Simulation summary

We ran HSE06 ΔSCF on an N atom (bonded to 3 Si at 1.71 to 1.84 Å; 2.4 Å from the defect's centre; 3.0 Å into the amorphous Si3N4 from the interface) at interstitial H (charge -1; 1.1 Å into the amorphous Si3N4 from the interface) in a stack of Si3N4/Si(001) interface (remark: atoms' shifts narrowly missed their lab check; one small model of the interface) and found that its N 1s binding energy shift relative to the average inside the defect-free amorphous Si3N4 is -1.25 eV.
When the gas-phase reaction In(SiH3)Cl2 → InCl2 + SiH3 is calculated with a collision-limit estimate on ωB97M(2)//PBE0-D3(BJ) (remark: not checked against measurements), the log₁₀ of the upper-bound high-pressure-limit rate coefficient in s⁻¹ at 200 °C is -10.4, the log₁₀ of the upper-bound high-pressure-limit rate coefficient in s⁻¹ at 300 °C is -5.4 and the log₁₀ of the upper-bound high-pressure-limit rate coefficient in s⁻¹ at 400 °C is -1.9.
When the reaction Si-O + H2O → Si-OH + H-O of one molecule with one Si-O bond in borosilicate glass with four B to 15 Si (modelled as Si30B8O72) (at the bond with the lowest transition state found) is calculated with r²SCAN on r²SCAN+rVV10 geometries (remark: barely checked against measurements; the glass is a bond-switching model; probably about 0.2 eV too low, to judge by coupled cluster on molecules), the barrier to reaction from the molecule's energetically most favourable state beside the bond is 0.56 eV.
When the WSi2 film grown by thermal ALD from sequential WCl6 and Si2H6 exposures, in that order, on Si-terminated tetragonal-phase WSi2(112) (doses: 10 Pa for 2 s then 100 Pa for 10 s, with 5 s purges) is calculated with a mean-field microkinetic model on r²SCAN+rVV10//rev-vdW-DF2 (worse than guessing on published processes) (remark: this model missed its lab check; some by-products' volatility is assumed; saturation is unsure, as dense layers rebuild the surface; no growth of WSi2; that may be false, as this functional puts deposition too far uphill), the net Si gain per ALD cycle at a substrate temperature of 200 °C is 0.00 atoms/nm² and the net W gain per ALD cycle at a substrate temperature of 200 °C is 0.00 atoms/nm².
When CaGa2Ni (Cmcm) (r2SCAN-relaxed structure, a < c < b) is calculated with DFT-HSE06, the ballistic conductance per unit area across the (001) plane is 0.681 ×10¹⁵ S/m², the ballistic conductance per unit area across the (100) plane is 0.601 ×10¹⁵ S/m², the ballistic conductance per unit area across the (010) plane is 0.427 ×10¹⁵ S/m², the ballistic conductance per unit area across the (110) plane is 0.592 ×10¹⁵ S/m², the ballistic conductance per unit area across the (101) plane is 0.625 ×10¹⁵ S/m² and the ballistic conductance per unit area across the (011) plane is 0.638 ×10¹⁵ S/m².
We ran HISS on interstitial H in amorphous In-Ga-O with an In/Ga atomic ratio of 1/5 (realization no. 6 of the 180-atom cell, electron chemical potential at the CBM, atomic reference ½H2) (remark: a learned potential made the glass; the activation energy is too high, to judge by measurements) and found that its ΔE_f(min) + ΔE_m(long-range) for charge state +1 is 1.28 eV.
We ran r²SCAN-D4//ωB97X-D3(BJ) on the gas-phase ion-pair formation e⁻ + MgCp(NCO) → Mg(NCO)⁺ + Cp⁻ + e⁻ (remark: not checked against measurements) and found that its thermochemical reaction threshold ΔE(0 K) is 9.60 eV.
When the electron-induced dipolar dissociation of gaseous C2F5CH2OH into F⁻ and rearranged CF3CFCH2OH⁺ (parent molecule: 2,2,3,3,3-pentafluoro-1-propanol) is calculated with B2GP-PLYP-D3(BJ)//ωB97X-D3(BJ) (remark: not checked against measurements), the thermochemical reaction threshold ΔE(0 K) is 9.93 eV.
We ran DFT-r2SCAN on polar orthorhombic (Pca21) HfO2 with Ca on 3.12% of the cation sites and compensating vacancies on 1.56% of the O sites ((111) film at +3% biaxial strain, one quasi-random Hf31CaO63 cell, uniform polarization reversal with the polar and spacer layers swapping roles) (remark: the same calculation in r2SCAN+rVV10 missed its lab check; another path to the same state is lower; real films switch at far lower fields) and found that its E_c (intrinsic, max. path slope, forward) is 8.2 MV/cm and its intrinsic coercive field from the maximum slope of the switching path, backward is 7.0 MV/cm.
We ran r²SCAN+rVV10 on (3-aminopropyl)triethoxysilane adsorbed on Si0.5Ge0.5(100)-(2×1), with one H on each dimer atom (coverage 0.41 per nm², intact) (remark: one random arrangement of the alloy) and found that its sum of the net atomic Bader charges over the adsorbate is -0.01 e and its vacuum level shift upon adsorption is -0.40 eV.
We ran LAK on r²SCAN geometries on an In atom (bonded to 6 O; 3.91 Å from the defect) (the lower in coupling of 2 such) at an O vacancy holding one H (charge -1; as H on metal; the missing O was bonded to 2 In and 2 Zn; nearest metals In at 2.0 Å, Zn at 2.0 Å, In at 2.5 Å, Zn at 2.8 Å and Ga at 3.6 Å) in InGaZnO4 in the amorphous phase (remark: such values missed their lab check, which had only other elements; a learned potential made the glass; it may ionize in a larger cell; metals trap two of the electrons, and in HSE06 such forms are almost never as stable as charge +1; the sign means little, as η is near 1) and found that its ¹¹⁵In NMR quadrupolar coupling parameter C_Q is 105 MHz.
We ran PBEsol ΔSCF on r²SCAN+rVV10 geometries on a C atom (bonded to 3 H and N; one of 4 alike) of intact adsorbed Hf(NEtMe)4 on clean monoclinic HfO2(-111) surface (surface concentration Γ = 0.76 nm⁻²) (remark: its lab check passed, but had no case like this) and found that its C 1s core-level binding energy (CLBE, from the surface's pre-adsorption vacuum level, aligned to one measured peak) is 290.06 eV.
We ran r²SCAN+rVV10 on the reaction O-H* + Hf(MeCp)2Me2 → O-Hf(MeCp)2Me* + CH4 (Hf(MeCp)2Me2 = dimethylbis(methylcyclopentadienyl)hafnium) at a full inhibitor layer of (dimethylamino)trimethylsilane (bound by SiMe3(NMe2) + H* → SiC3H9* + C2H7N; 2.8 per nm²), less one molecule per cell, on amorphous SiO2 film surface with an areal OH density of 4.1/nm² (cell footprint 1.45 nm²) (remark: not checked against measurements; one patch of a glass that a learned potential made; the slab has a lower form) and found that its E_TS relative to the separated reactants is 0.32 eV, its activation energy from the adsorbed state is 1.15 eV, its TS energy on the inhibited surface relative to that on the uninhibited surface, each at its best site is 0.84 eV, its energy change of reaction from isolated reactants to adsorbed products is -1.41 eV and its ΔE_rxn (separated reactants → separated products) is -1.91 eV.
We ran r²SCAN+rVV10 on Rh(111) with a top layer of composition Rh0.75Ru0.25 (remark: the program warned about an electronic state; the slab's magnetism may be an artefact; the added element's arrangement is assumed) and found that its WF is 5.24 eV.
When a C atom (bonded to 1 O at 1.42 Å and 3 C at 1.54 to 1.55 Å; 0.7 Å into the diamond from the interface) in a stack of SiO2 on diamond(111) is calculated with HSE06 ΔSCF (remark: atoms' shifts narrowly missed their lab check; one small model of the interface), the core-level C 1s binding-energy shift (relative to the mean line inside the diamond) is 1.40 eV.
When gaseous ZnO (name: zinc monoxide) is calculated with ωB97M-V//ωB97X-D3(BJ) (remark: spin-contaminated; not a one-electron transition, so may not be a spectrum's first strong band; the neutral has a lower form), the energy change on structural relaxation of the cation after vertical ionization is -0.05 eV.
When the coherent twin boundary on (111) in AlAs (F-43m) (a rotation twin, with 2×10²⁰ free holes per cm³) is calculated with DFT-r2SCAN (remark: not checked against measurements), the fault energy per unit area is 11.5 mJ/m².
We ran transition-state theory on HSE06-D3(BJ)//r²SCAN+rVV10 on H2O adsorbed on a full inhibitor layer of acetic acid (bound by AcOH + NH2* → C2H3O2* + NH3; 4.3 per nm²) on a-Si3N4 with an areal density of 4.3 per nm² for NH2 and 4.3 per nm² for NH (cell footprint 1.16 nm²) (remark: r2SCAN+rVV10 missed its lab check on layers' densities and losses; one patch of a glass that a learned potential made; the slab has a lower form) and found that its activation energy of non-dissociative desorption at 250 °C (Arrhenius) is 0.45 eV, its log10[k_des,mol (s⁻¹)] at 150 °C is 10.5, its log10[k_des,mol (s⁻¹)] at 250 °C is 11.6, its log10[k_des,mol (s⁻¹)] at 350 °C is 12.2 and its log10[k_des,mol (s⁻¹)] at 450 °C is 12.7.
When a surface Ni atom (bonded to H and 4 Si, and to B of the adsorbate; 0.2 Å above the adsorbate-free surface's top heavy atom) beside reacted B2H6 (split into B2H5 (on Ni and Si) and H (on Si)) on bare Pnma-NiSi(010) (shortest cell edge along b) (surface concentration Γ = 0.89 nm⁻²) is calculated with RPBE ΔSCF on r²SCAN+rVV10 geometries (remark: its lab check passed, but had no case like this; the thin slab distorts; the surface is metastable, as it has a lower form; other products may be lower), the XPS chemical shift of Ni 2p3/2 from the substrate component is -0.63 eV.
When the reaction CH2C(CH2)NH2(a) → CH2C(CH2)NH(a) + H(a) on δ-Ni2Si(100), Ni termination, b < a < c axis convention is calculated with optB88-vdW//rev-vdW-DF2 (remark: not checked against measurements), the surface reaction energy ΔE, each adsorbate in its own cell is 0.54 eV.
When Al0.75Sc0.25N (wurtzite), O content 6.25% of anion sites, compensating cation vacancies 2.08% of cation sites ((0001) film, +1% biaxial strain, one Al35Sc12N45O3 SQS) is calculated with r²SCAN+rVV10 (remark: this method missed its lab check), the electromechanical coupling factor kt² is 18.0 %.
When NHNH adsorbed on the N-terminated (10-11) surface of ε-TaN is calculated with detailed balance with unit sticking on r²SCAN+rVV10//rev-vdW-DF2 (remark: the same calculation in rev-vdW-DF2 missed its lab check on binding energies), the desorption rate constant at 200 °C, log10(k/s⁻¹) is -34.0, the desorption rate constant at 300 °C, log10(k/s⁻¹) is -25.1 and the desorption rate constant at 400 °C, log10(k/s⁻¹) is -18.8.
We ran r²SCAN+rVV10 on Y-substituted TiO2 in the brookite phase (2 Y replacing Ti, 1 O vacancy, 16-f.u. cell) (stress-free P1 structure, lowest-energy arrangement identified) (remark: not checked against measurements; the brookite cell is partly reconstructed; the brookite cell's phonons weren't tested) and found that its length of the shortest cell axis is 5.222 Å, its intermediate lattice parameter is 5.536 Å, its largest unit cell length is 9.504 Å, its cell volume per formula unit is 34.31 Å3 and its maximum deviation of the atoms from their ideal crystallographic positions is 0.64 Å.
When an inhibitor layer of trimethylamine (bound by NMe3 → C3H8N* + ½ H2) on bare Cu(111) (1.48 nm² cell) is calculated with r²SCAN+rVV10 (remark: this method missed its lab check on layers' densities and losses; the full layer is unfavourable at 200 °C and 100 Pa; this layer may not form), the ΔE per molecule added, θ = 2 → 2.7 nm⁻² is 0.30 eV and the ΔE per molecule added, θ = 2.7 → 3.4 nm⁻² is 0.80 eV.